Computed values

CsNaTe [P6₃/mmc] / r²SCAN / volume: 43 Å³/atom
KB₃CN₂ [Amm2] / r²SCAN / volume: 13 Å³/atom
AlV(BO₃)₂ [R3̄] / GGA-PBE / volume: 9 Å³/atom
MnNbCl₆ [R3] / r²SCAN+U+rVV10 / volume: 25 Å³/atom